Calculated properties

formula	symmetry	functional	remark	enthalpy of formation [eV per atom]
Sr2LuAsO6	C2/m	revTPSS	doubtful: it includes the strain energy of another functional's geometry	-2.69